Calculated properties

- NaGdSe2 [R-3m], -0.8% biaxial strain in the (0001) plane: DFT-PBEsol a 4.099 Å, c 20.75 Å, calculated density 5.580 g/cc, ⟨d$_{NN}$⟩ 2.897 Å, shortest bond length from Na to its first coordination sphere 3.004 Å, longest Na bond length in the first coordination shell 3.004 Å; vs observed: unstrained NaGdSe2 (NaFeO2 type, R-3m): a = 4.166, c = 20.82 Å
- tetragonal MgAs$_{2}$ [I4$_{1}$22], 2 GPa: DFT-r2SCAN a 7.803 Å, c 4.557 Å, calculated density 4.170 g/cc, ⟨d$_{NN}$⟩ 2.512 Å, shortest bond length from As to its first coordination sphere 2.454 Å, longest As bond length in the first coordination shell 2.626 Å
- rhombohedral HfZrAsP [R3m]: DFT-r2SCAN a 3.704 Å, c 19.30 Å, calculated density 8.157 g/cc, ⟨d$_{NN}$⟩ 2.619 Å, mean separation ⟨d⟩ between phosphorus and its 6 closest neighbors 2.585 Å
- tetragonal ordered In$_{0.8}$Al$_{0.2}$Sb [I$\bar{4}$m2]: DFT-r2SCAN a 4.589 Å, c 32.26 Å, calculated density 5.352 g/cc, ⟨d$_{NN}$⟩ 2.793 Å, shortest bond length from In to its first coordination sphere 2.826 Å, longest In bond length in the first coordination shell 2.835 Å
- cubic WRu$_{2}$Zn [Fm$\bar{3}$m], 2.5 GPa: DFT-r2SCAN a 6.060 Å, calculated density 13.47 g/cc, ⟨d$_{NN}$⟩ 2.624 Å, shortest bond length from W to its first coordination sphere 2.624 Å, longest W bond length in the first coordination shell 2.624 Å, volume strain ε$_{V}$ -0.871 %
- monoclinic cadmium metastannate [P2$_{1}$/m], uniaxial strain ε = -1.5% along [010]: DFT-r2SCAN a 5.854 Å, unit-cell parameter b 3.204 Å, c 8.373 Å, calculated density 6.232 g/cc, ⟨d$_{NN}$⟩ 2.057 Å, shortest bond length from O to its first coordination sphere 2.006 Å; vs observed: unstrained CdSnO3 (perovskite type, Pnma): density = 7.615 g/cm³ (X-ray cell volume)
- Ta3In [P4/mmm], +2.4% uniaxial strain along [001]: DFT-r2SCAN a 3.407 Å, c 6.505 Å, calculated density 14.46 g/cc, ⟨d$_{NN}$⟩ 2.868 Å, shortest bond length from In to its first coordination sphere 2.993 Å, longest In bond length in the first coordination shell 3.407 Å
- orthorhombic MgB$_{2}$C$_{2}$ [Pnnm], 10 GPa: DFT-r2SCAN a 4.539 Å, unit-cell parameter b 6.873 Å, c 2.738 Å, calculated density 2.720 g/cc, ⟨d$_{NN}$⟩ 1.698 Å, shortest bond length from Mg to its first coordination sphere 2.273 Å